Calculated properties

## amorphous InGaZnO4 (cooled at 3 K/ps), O atom (bonded to 2 In, 1 Ga and 1 Zn; 2.88 Å from the defect) at interstitial H (charge -1; as H on metal; nearest metals Zn at 1.7 Å, In at 1.8 Å, In at 2.8 Å, Ga at 3.3 Å and Zn at 3.5 Å)
r²SCAN results
remark: such values missed their lab check; a learned potential made the glass; usually not the lowest form at this charge; the sign means little, as η is near 1
¹⁷O NMR quadrupolar coupling parameter C_Q: -2.54 MHz
electric field gradient asymmetry parameter: 0.92